Computed values

Ga2ZnSiP4(102) surface (I-42m, #121)
functional: r2SCAN
E_vac − E_VBM: 5.62 eV

Ba3InB3O9(11-20) surface (R-3, #148)
functional: r2SCAN
E_vac − E_VBM: 3.48 eV